Calculated properties

Calculations on MgYNiCu in F-43m with MACE-MPA-0 (machine-learned potential) yield a compression modulus of 66 GPa.